Relaxed structures from a DFT study of a single Co adatom on two layers of pseudomorphic Mo on Ru(0001)

They can include metastable forms and reference structures, such as a clean host or a free molecule. Learned potentials proposed many of the starting structures, and made any amorphous part.

A clean slab (Mo32Ru48), relaxed in r2SCAN+rVV10 with the first 32 atoms held:
80
Lattice="10.7864 0 0 5.3932 9.3413 0 0 0 24" pbc="T T F"
Ru 0 0 2
Ru 2.697 0 2
Ru 5.393 0 2
Ru 8.09 0 2
Ru 1.348 2.335 2
Ru 4.045 2.335 2
Ru 6.742 2.335 2
Ru 9.438 2.335 2
Ru 2.697 4.671 2
Ru 5.393 4.671 2
Ru 8.09 4.671 2
Ru 10.786 4.671 2
Ru 4.045 7.006 2
Ru 6.742 7.006 2
Ru 9.438 7.006 2
Ru 12.135 7.006 2
Ru 2.697 1.557 4.127
Ru 5.393 1.557 4.127
Ru 8.09 1.557 4.127
Ru 10.786 1.557 4.127
Ru 4.045 3.892 4.127
Ru 6.742 3.892 4.127
Ru 9.438 3.892 4.127
Ru 12.135 3.892 4.127
Ru 5.393 6.228 4.127
Ru 8.09 6.228 4.127
Ru 10.786 6.228 4.127
Ru 13.483 6.228 4.127
Ru 6.742 8.563 4.127
Ru 9.438 8.563 4.127
Ru 12.135 8.563 4.127
Ru 14.831 8.563 4.127
Ru 1.354 2.334 6.24
Ru 4.05 2.334 6.24
Ru 6.747 2.334 6.24
Ru 9.443 2.334 6.24
Ru 5.379 4.652 6.248
Ru 8.076 4.652 6.248
Ru 10.772 4.652 6.248
Ru 13.469 4.652 6.248
Ru 6.736 7.005 6.24
Ru 9.433 7.005 6.24
Ru 12.13 7.005 6.24
Ru 14.826 7.005 6.24
Ru 5.407 9.323 6.248
Ru 8.104 9.323 6.248
Ru 10.8 9.323 6.248
Ru 13.497 9.323 6.248
Mo 2.821 1.55 8.475
Mo 5.517 1.55 8.475
Mo 8.214 1.55 8.475
Mo 10.911 1.55 8.475
Mo 3.956 3.886 8.522
Mo 6.653 3.886 8.522
Mo 9.349 3.886 8.522
Mo 12.046 3.886 8.522
Mo 5.269 6.221 8.475
Mo 7.966 6.221 8.475
Mo 10.662 6.221 8.475
Mo 13.359 6.221 8.475
Mo 6.831 8.556 8.522
Mo 9.527 8.556 8.522
Mo 12.224 8.556 8.522
Mo 14.92 8.556 8.522
Mo 1.835 2.669 10.843
Mo 4.531 2.669 10.843
Mo 7.228 2.669 10.843
Mo 9.924 2.669 10.843
Mo 6.255 7.34 10.843
Mo 8.952 7.34 10.843
Mo 11.648 7.34 10.843
Mo 14.345 7.34 10.843
Mo 2.722 0.32 10.9
Mo 5.419 0.32 10.9
Mo 8.116 0.32 10.9
Mo 10.812 0.32 10.9
Mo 5.367 4.991 10.9
Mo 8.064 4.991 10.9
Mo 10.761 4.991 10.9
Mo 13.457 4.991 10.9

A clean slab (Mo32Ru48), relaxed in PBEsol with the first 32 atoms held:
80
Lattice="10.7644 0 0 5.3822 9.3222 0 0 0 23.951" pbc="T T F"
Ru 0 0 1.996
Ru 2.691 0 1.996
Ru 5.382 0 1.996
Ru 8.073 0 1.996
Ru 1.346 2.33 1.996
Ru 4.037 2.33 1.996
Ru 6.728 2.33 1.996
Ru 9.419 2.33 1.996
Ru 2.691 4.661 1.996
Ru 5.382 4.661 1.996
Ru 8.073 4.661 1.996
Ru 10.764 4.661 1.996
Ru 4.037 6.992 1.996
Ru 6.728 6.992 1.996
Ru 9.419 6.992 1.996
Ru 12.11 6.992 1.996
Ru 2.691 1.554 4.118
Ru 5.382 1.554 4.118
Ru 8.073 1.554 4.118
Ru 10.764 1.554 4.118
Ru 4.037 3.884 4.118
Ru 6.728 3.884 4.118
Ru 9.419 3.884 4.118
Ru 12.11 3.884 4.118
Ru 5.382 6.215 4.118
Ru 8.073 6.215 4.118
Ru 10.764 6.215 4.118
Ru 13.456 6.215 4.118
Ru 6.728 8.545 4.118
Ru 9.419 8.545 4.118
Ru 12.11 8.545 4.118
Ru 14.801 8.545 4.118
Ru 1.351 2.329 6.231
Ru 4.042 2.329 6.231
Ru 6.733 2.329 6.231
Ru 9.424 2.329 6.231
Ru 5.366 4.646 6.238
Ru 8.057 4.646 6.238
Ru 10.748 4.646 6.238
Ru 13.44 4.646 6.238
Ru 6.723 6.991 6.231
Ru 9.414 6.991 6.231
Ru 12.105 6.991 6.231
Ru 14.796 6.991 6.231
Ru 5.398 9.307 6.238
Ru 8.089 9.307 6.238
Ru 10.78 9.307 6.238
Ru 13.471 9.307 6.238
Mo 2.792 1.551 8.452
Mo 5.484 1.551 8.452
Mo 8.175 1.551 8.452
Mo 10.866 1.551 8.452
Mo 3.945 3.884 8.494
Mo 6.636 3.884 8.494
Mo 9.327 3.884 8.494
Mo 12.018 3.884 8.494
Mo 5.281 6.212 8.452
Mo 7.972 6.212 8.452
Mo 10.663 6.212 8.452
Mo 13.354 6.212 8.452
Mo 6.82 8.545 8.494
Mo 9.511 8.545 8.494
Mo 12.202 8.545 8.494
Mo 14.893 8.545 8.494
Mo 1.81 2.625 10.806
Mo 4.501 2.625 10.806
Mo 7.192 2.625 10.806
Mo 9.884 2.625 10.806
Mo 6.263 7.286 10.806
Mo 8.954 7.286 10.806
Mo 11.645 7.286 10.806
Mo 14.336 7.286 10.806
Mo 2.723 0.283 10.864
Mo 5.414 0.283 10.864
Mo 8.105 0.283 10.864
Mo 10.796 0.283 10.864
Mo 5.35 4.944 10.864
Mo 8.041 4.944 10.864
Mo 10.733 4.944 10.864
Mo 13.424 4.944 10.864

A clean slab (Mo32Ru48), relaxed in RPBE with the first 32 atoms held:
80
Lattice="10.9376 0 0 5.4688 9.4723 0 0 0 24.3365" pbc="T T F"
Ru 0 0 2.028
Ru 2.734 0 2.028
Ru 5.469 0 2.028
Ru 8.203 0 2.028
Ru 1.367 2.368 2.028
Ru 4.102 2.368 2.028
Ru 6.836 2.368 2.028
Ru 9.57 2.368 2.028
Ru 2.734 4.736 2.028
Ru 5.469 4.736 2.028
Ru 8.203 4.736 2.028
Ru 10.938 4.736 2.028
Ru 4.102 7.104 2.028
Ru 6.836 7.104 2.028
Ru 9.57 7.104 2.028
Ru 12.305 7.104 2.028
Ru 2.734 1.579 4.184
Ru 5.469 1.579 4.184
Ru 8.203 1.579 4.184
Ru 10.938 1.579 4.184
Ru 4.102 3.947 4.184
Ru 6.836 3.947 4.184
Ru 9.57 3.947 4.184
Ru 12.305 3.947 4.184
Ru 5.469 6.315 4.184
Ru 8.203 6.315 4.184
Ru 10.938 6.315 4.184
Ru 13.672 6.315 4.184
Ru 6.836 8.683 4.184
Ru 9.57 8.683 4.184
Ru 12.305 8.683 4.184
Ru 15.039 8.683 4.184
Ru 1.373 2.366 6.33
Ru 4.108 2.366 6.33
Ru 6.842 2.366 6.33
Ru 9.576 2.366 6.33
Ru 5.453 4.718 6.337
Ru 8.187 4.718 6.337
Ru 10.922 4.718 6.337
Ru 13.656 4.718 6.337
Ru 6.83 7.102 6.33
Ru 9.565 7.102 6.33
Ru 12.299 7.102 6.33
Ru 15.033 7.102 6.33
Ru 5.485 9.454 6.337
Ru 8.219 9.454 6.337
Ru 10.954 9.454 6.337
Ru 13.688 9.454 6.337
Mo 2.848 1.572 8.58
Mo 5.583 1.572 8.58
Mo 8.317 1.572 8.58
Mo 11.052 1.572 8.58
Mo 4.013 3.941 8.626
Mo 6.748 3.941 8.626
Mo 9.482 3.941 8.626
Mo 12.217 3.941 8.626
Mo 5.355 6.308 8.58
Mo 8.089 6.308 8.58
Mo 10.824 6.308 8.58
Mo 13.558 6.308 8.58
Mo 6.924 8.677 8.626
Mo 9.659 8.677 8.626
Mo 12.393 8.677 8.626
Mo 15.127 8.677 8.626
Mo 2.76 0.31 11.019
Mo 5.495 0.31 11.019
Mo 8.229 0.31 11.019
Mo 10.963 0.31 11.019
Mo 1.848 2.692 10.958
Mo 4.582 2.692 10.958
Mo 7.316 2.692 10.958
Mo 10.051 2.692 10.958
Mo 5.443 5.047 11.019
Mo 8.178 5.047 11.019
Mo 10.912 5.047 11.019
Mo 13.646 5.047 11.019
Mo 6.356 7.428 10.958
Mo 9.09 7.428 10.958
Mo 11.824 7.428 10.958
Mo 14.559 7.428 10.958
